DFT results

When HfCo4Al3 (P4/mmm) is calculated with r2SCAN, the net magnetic moment μ is 0.0 μ_B/atom.
When Li5US5 (C2/m) is calculated with r2SCAN, the net magnetic moment μ is 0.0 μ_B/atom.
When Ba3EuIr2O9 (C2/c, monoclinic) is calculated with r2SCAN, the net magnetic moment μ is 0.3 μ_B/atom.
When TlCuMnTe2 (I-4m2, tetragonal) is calculated with r²SCAN+rVV10, the net magnetic moment μ is 0.0 μ_B/atom.
When L21 Fe2TiGa is calculated with r2SCAN, the net magnetic moment μ is 0.9 μ_B/atom.
When Cd3MnBr8 (R-3m, rhombohedral) is calculated with r²SCAN+U+rVV10, the net magnetic moment μ is 0.0 μ_B/atom.
When CaLa (P4/nmm) is calculated with r2SCAN, the net magnetic moment μ is 0.0 μ_B/atom.
We ran r2SCAN on Ac2Fe3CoSi4 (P-4m2, tetragonal) and found that its net magnetic moment μ is 0.0 μ_B/atom.
When Hf4FeCo (I422, tetragonal) is calculated with r2SCAN, the net magnetic moment μ is 0.0 μ_B/atom.
We ran r²SCAN+U on Sr4FeSbO8 (Cmmm, orthorhombic) and found that its net magnetic moment μ is 0.0 μ_B/atom.
When FeIr2Al3 (P4/mmm) is calculated with r2SCAN, the net magnetic moment μ is 0.0 μ_B/atom.
We ran r2SCAN on Ba2Fe2As2N (C2/m) and found that its net magnetic moment μ is 0.0 μ_B/atom.
When Pd14ZnAl (P4/mmm) is calculated with r2SCAN, the net magnetic moment μ is 0.0 μ_B/atom.
We ran r2SCAN on La5Co2Cu (I4/mcm, tetragonal) and found that its net magnetic moment μ is 0.0 μ_B/atom.
We ran r²SCAN+rVV10 on CsMnInTe3 (C2/c, monoclinic) and found that its net magnetic moment μ is 0.0 μ_B/atom.
When V6FeGa (Pm-3) is calculated with r2SCAN, the net magnetic moment μ is 0.1 μ_B/atom.
When Ca3Co4Ge4 (I-43m, cubic) is calculated with r2SCAN, the net magnetic moment μ is 0.0 μ_B/atom.
We ran r2SCAN on CeGdZn2As2O2 (P4mm) and found that its net magnetic moment μ is 0.8 μ_B/atom.
When Ba7AsS5 (Cmcm, orthorhombic) is calculated with r²SCAN+rVV10, the net magnetic moment μ is 0.1 μ_B/atom.
When HfCo4Si2 (P4_2/mnm, tetragonal) is calculated with r2SCAN, the net magnetic moment μ is 0.8 μ_B/atom.
When Tl2PuSnSe4 (P2/m) is calculated with r²SCAN+rVV10, the net magnetic moment μ is 0.0 μ_B/atom.
We ran r2SCAN on Na2Mn2VSe4 (C2/m, monoclinic) and found that its net magnetic moment μ is 0.0 μ_B/atom.
We ran r²SCAN+U on Sr3Mn2TaO9 (P-3m1, trigonal) and found that its net magnetic moment μ is 0.0 μ_B/atom.
When Nb6NiPd (I4/mmm) is calculated with r2SCAN, the net magnetic moment μ is 0.0 μ_B/atom.
We ran r²SCAN+U on MnGaAlO4 (Cmcm, orthorhombic) and found that its net magnetic moment μ is 0.0 μ_B/atom.
We ran r2SCAN on lanthanum ytterbium oxide perovskite and found that its net magnetic moment μ is 0.2 μ_B/atom.
When V2Si (Pnma) is calculated with r2SCAN, the net magnetic moment μ is 0.0 μ_B/atom.
When Zr2MnFe (P4/mmm) is calculated with r2SCAN, the net magnetic moment μ is 0.8 μ_B/atom.
When Na4UMo4O16 (I4_1/a, tetragonal) is calculated with r²SCAN+U, the net magnetic moment μ is 0.1 μ_B/atom.
We ran r²SCAN+rVV10 on CsEuHgTe3 (Cmcm, orthorhombic) and found that its net magnetic moment μ is 0.0 μ_B/atom.
When TaNi15Zn4 (P4/mmm, tetragonal) is calculated with r2SCAN, the net magnetic moment μ is 0.3 μ_B/atom.
When Cu3ZnCo4O12 (Im-3, cubic) is calculated with r²SCAN+U, the net magnetic moment μ is 0.0 μ_B/atom.